Crystal & Symmetry & Theory & Remark & Formation energy from the elements [eV per atom] \\
\hline
KRhS2 (potassium rhodium sulfide) & P-3m1 & DFT (LDA) & doubtful: it includes the strain energy of another functional's geometry & -0.9 \\
BaKSeCl & P4/mmm & PET-OMAD-S (machine-learned potential) & - & -2.0 \\